Computed values

BEEF-vdW run on In2Sb2Te5Se [Pm, monoclinic] (remark: doubtful: the reference from which the result counts may be unsound) finished: energy of mixing ΔE_mix (reference states: InSbTe3 and InSbSe3, both in space group R3m) = 2.693 meV/atom